1. a-Si–P–Li–O (24.3 at.% Si, 6.2 at.% P, 3.8 at.% Li and 65.8 at.% O): r²SCAN+rVV10 (remark: a learned potential made the glass) vibrational specific heat (harmonic, T = 100 K) 0.276 kJ/(kg K), vibrational specific heat (harmonic, T = 150 K) 0.431 kJ/(kg K), vibrational specific heat (harmonic, T = 200 K) 0.561 kJ/(kg K), vibrational specific heat (harmonic, T = 250 K) 0.671 kJ/(kg K), vibrational specific heat (harmonic, T = 300 K) 0.763 kJ/(kg K), vibrational specific heat (harmonic, T = 400 K) 0.904 kJ/(kg K)